Computed values

PBEsol+D3(BJ) run on CaMgSi (space group Pnma, #62), (010) surface plane, 11.0 Å thin film finished: ionization energy = 3.5 eV